When substitutional N on the O site in amorphous In-Ga-O (In:Ga = 1:1) (oxygen site, original nearest neighbors: Ga 1.83 Å, In 2.09 Å, In 2.10 Å) is calculated with r²SCAN (remark: a learned potential made the glass; not checked against measurements, and a related check on crystals missed; a single hole may be bound too weakly; one site in one model; includes a lasting rearrangement of the glass; the holes would rather be in the valence band), the transition level below conduction band (+1/0) is 1.61 eV and the transition level above valence band (+1/0) is -0.19 eV. We ran DD-PBE0 on F on O's site in amorphous In-Ga-Zn oxide (In:Ga:Zn = 1:3:2) (mean over sites) (remark: a learned potential made the glass; not checked against measurements; some of its traps are shallow in r2SCAN, and may ionise in a larger cell) and found that its transition level below conduction band (+1/-1) is 0.13 eV. We ran HSE06 on nitrogen incorporated in place of oxygen in a low-density amorphous InGaZnO₄ network (mass density 5.24 g/cm³) (on a host O site, original nearest neighbours Ga (1.86 Å), Ga (1.90 Å), Zn (2.03 Å) and Zn (2.27 Å)) (remark: a learned potential made the glass; not checked against measurements, and a related check on crystals missed; the RPA puts such levels lower in energy; one site in one model; includes a lasting rearrangement of the glass) and found that its transition level below conduction band (+1/-1) is 1.44 eV. We ran HSE06 on an O vacancy holding one H in amorphous In-Ga-Zn oxide (In:Ga:Zn = 4:2:3) (mean over 3 sites with 1 In + 1 Ga + 1 Zn around the site) (remark: a learned potential made the glass; not checked against measurements; the RPA puts such levels lower in energy; leaves out sites that trap nothing; some of its traps are shallow in r2SCAN, and may ionise in a larger cell) and found that its transition level below conduction band (+1/-1) is -0.72 eV and its transition level below conduction band (+1/-1, after any downhill hop at each charge) is -0.83 eV. When nitrogen substituting for oxygen in amorphous indium gallium zinc oxide (In:Ga:Zn = 2:1:1) (in place of an O atom that had two Ga neighbors at 1.83 and 1.88 Å and one In neighbor at 2.12 Å) is calculated with DD-PBE0 (remark: a learned potential made the glass; not checked against measurements, and a related check on crystals missed; a single hole may be bound too weakly; one site in one model), the transition level below conduction band (+1/0) is 0.92 eV, the transition level below conduction band (0/-1) is 1.13 eV, the transition level above valence band (+1/0) is 2.23 eV and the transition level above valence band (0/-1) is 2.03 eV. We ran DD-PBE0 on N on O's site in amorphous In-Ga-Zn oxide (In:Ga:Zn = 1:1:2) (at an O site originally bonded to Zn at 1.98 Å, In at 2.11 Å, Zn at 2.13 Å, In at 2.21 Å) (remark: a learned potential made the glass; not checked against measurements, and a related check on crystals missed; a single hole may be bound too weakly; one site in one model) and found that its transition level below conduction band (+1/0) is 1.14 eV, its transition level below conduction band (0/-1) is 1.44 eV, its transition level above valence band (+1/0) is 2.24 eV and its transition level above valence band (0/-1) is 1.95 eV. We ran HISS on interstitial O in non-crystalline Ga-Zn oxide of metal ratio Ga:Zn = 5:1 (O_a–O_b peroxo species when q = 0, r(O_a–Ga) = 2.00 Å, r(O_a–Zn) = 2.32 Å, r(O_b–Ga) = 1.89, 1.93 Å) (remark: a learned potential made the glass; not checked against measurements, and a related check on crystals missed; a single hole may be bound too weakly; one site in one model) and found that its transition level below conduction band (0/-1) is 1.36 eV, its transition level below conduction band (-1/-2) is 3.03 eV, its transition level above valence band (0/-1) is 2.90 eV and its transition level above valence band (-1/-2) is 1.22 eV. When substitutional N on the O site in amorphous Ga-Zn-O (Ga:Zn = 1:5) (in place of an O atom that had two Zn neighbors at 1.88 and 1.90 Å and one Ga neighbor at 1.98 Å) is calculated with HISS (remark: a learned potential made the glass; not checked against measurements, and a related check on crystals missed; a single hole may be bound too weakly; one site in one model; includes a lasting rearrangement of the glass), the transition level below conduction band (+1/0) is 0.91 eV, the transition level below conduction band (0/-1) is 0.88 eV, the transition level above valence band (+1/0) is 2.55 eV and the transition level above valence band (0/-1) is 2.58 eV. We ran r2SCAN+rVV10 on free-standing h-BN monolayer with an Li adatom (remark: the conduction band edge is a weakly bound state; such values missed their lab check) and found that its transition level below conduction band (+1/0) is 2.57 eV. We ran HSE06 on H_O (one H on an O site) in amorphous In-Ga-Zn oxide with In:Ga:Zn = 2:1:2 (mean value over the sites) (remark: a learned potential made the glass; not checked against measurements; the RPA puts such levels lower in energy; leaves out sites that trap nothing, so probably too deep for the whole film; some of its traps are shallow in r2SCAN, and may ionise in a larger cell) and found that its transition level below conduction band (+1/-1) is -0.81 eV and its transition level below conduction band (+1/-1, after any downhill hop at each charge) is -0.96 eV. We ran HSE06 on (O₂)_i in amorphous In–Ga–Zn–O (In:Ga:Zn = 1:4:1) (site bordering a void, molecular O₂ with S = 1 for q = 0, O–Zn bond length 2.44 Å, other O without metal bonds) (remark: a learned potential made the glass; not checked against measurements, and a related check on crystals missed; one site in one model) and found that its transition level below conduction band (0/-2) is 0.97 eV, its transition level below conduction band (0/-1) is 0.67 eV and its transition level below conduction band (-1/-2) is 1.26 eV. We ran HSE06 (relaxed in HSE06) on N on O's site in amorphous In-Ga-Zn oxide (In:Ga:Zn = 2:2:1) (at an O site originally bonded to Ga at 1.83 Å, Zn at 1.99 Å, In at 2.18 Å) (remark: a learned potential made the glass; not checked against measurements, and a related check on crystals missed; one site in one model) and found that its transition level below conduction band (+1/0) is 0.88 eV, its transition level below conduction band (0/-1) is 0.77 eV, its transition level above valence band (+1/-1) is 1.63 eV, its transition level above valence band (+1/0) is 1.58 eV and its transition level above valence band (0/-1) is 1.69 eV. We ran r²SCAN on self-trapped holes (a peroxide at charge +2) in amorphous In-Ga-Zn oxide (In:Ga:Zn = 3:1:1) (on atoms within a few Å of an O site at the top of the valence band, originally bonded to Zn at 1.96 Å, In at 1.99 Å, In at 2.23 Å) (remark: a learned potential made the glass; not checked against measurements, and a related check on crystals missed; one site in one model; the holes would rather be in the valence band) and found that its transition level below conduction band (+2/0) is 1.17 eV and its transition level above valence band (+2/0) is -0.03 eV. When a single N-for-O substitution in amorphous-phase Ga₂O₃ (on a threefold-coordinated O site with Ga neighbors at 1.83, 1.91 and 1.92 Å in the pristine host) is calculated with HISS (remark: a learned potential made the glass; not checked against measurements, and a related check on crystals missed; one site in one model), the transition level below conduction band (+1/-1) is 2.32 eV and the transition level above valence band (+1/-1) is 2.16 eV. When N on O's site in amorphous In-Zn oxide (In:Zn = 2:1) (at an O site originally bonded to Zn at 1.94 Å, Zn at 2.03 Å, In at 2.19 Å, In at 2.20 Å) is calculated with DD-PBE0 (remark: a learned potential made the glass; not checked against measurements, and a related check on crystals missed; one site in one model), the transition level below conduction band (+1/-1) is 0.76 eV and the transition level above valence band (+1/-1) is 1.78 eV. We ran r²SCAN on substitutional N on the O site in amorphous In-Ga-O (In:Ga = 1:2) (at an O site with original Ga–O bond lengths of 1.88, 1.94, 2.03 and 2.07 Å) (remark: a learned potential made the glass; not checked against measurements, and a related check on crystals missed; the RPA puts such levels lower in energy; one site in one model) and found that its transition level below conduction band (+1/-1) is 0.87 eV. We ran HISS on fluorine substituting for oxygen in amorphous indium gallium zinc oxide (In:Ga:Zn = 1:2:1) (O site originally coordinated by Zn (1.99 Å), two In (2.16 and 2.23 Å) and Ga (2.18 Å)) (remark: a learned potential made the glass; not checked against measurements; one site in one model; includes a lasting rearrangement of the glass) and found that its transition level below conduction band (+1/-1) is -0.21 eV. When interstitial O in non-crystalline In-Zn oxide of metal ratio In:Zn = 1:3 (at a site where it rests at charge 0 as a peroxide ion, with O bonded to Zn at 1.94 Å, Zn at 2.08 Å, Zn at 2.15 Å, and O bonded to Zn at 1.99 Å, Zn at 2.14 Å, Zn at 2.29 Å) is calculated with r²SCAN (remark: a learned potential made the glass; not checked against measurements, and a related check on crystals missed; a single hole may be bound too weakly; one site in one model; includes a lasting rearrangement of the glass; a lower form of another sort isn't counted), the transition level below conduction band (0/-1) is 0.07 eV, the transition level below conduction band (-1/-2) is 0.69 eV, the transition level above valence band (0/-1) is 0.88 eV and the transition level above valence band (-1/-2) is 0.26 eV. When substitutional N on the O site in amorphous In-Zn-O (In:Zn = 1:1) (former O site (originally 3 × Zn at 1.93/1.95/2.18 Å, 1 × In at 2.05 Å)) is calculated with DD-PBE0 (remark: a learned potential made the glass; not checked against measurements, and a related check on crystals missed; a single hole may be bound too weakly; one site in one model), the transition level below conduction band (+1/0) is 0.62 eV, the transition level below conduction band (0/-1) is 0.77 eV, the transition level above valence band (+1/0) is 2.05 eV and the transition level above valence band (0/-1) is 1.90 eV. When a single N-for-O substitution in amorphous-phase In₂O₃ (on a threefold-coordinated O site with In neighbors at 2.09, 2.10 and 2.17 Å in the pristine host) is calculated with HSE06 (remark: a learned potential made the glass; not checked against measurements, and a related check on crystals missed; a single hole may be bound too weakly; one site in one model), the transition level below conduction band (+1/0) is 1.04 eV, the transition level below conduction band (0/-1) is -0.34 eV, the transition level above valence band (+1/0) is 0.88 eV and the transition level above valence band (0/-1) is 2.26 eV. We ran HSE06 on an interstitial O2 molecule in amorphous In-Ga oxide (In:Ga = 3:1) (at a site beside a void where it rests at charge 0 as a triplet O2 molecule, with O bonded to In at 2.64 Å, and O bonded to no metal) (remark: a learned potential made the glass; not checked against measurements, and a related check on crystals missed; one site in one model) and found that its transition level below conduction band (0/-2) is 0.35 eV, its transition level below conduction band (0/-1) is 0.51 eV and its transition level below conduction band (-1/-2) is 0.19 eV.